crystal; symmetry; theory; enthalpy of formation [eV/atom]
Mn5Si3-type Y5Si3; -; r2SCAN; -0.78
NbSb31O48; P1, no. 1; r2SCANh; -1.40
RhIr4; I4/m, no. 87; r2SCAN; -0.02
Ba2PtH4; Pbcm, no. 57; r2SCAN; -0.67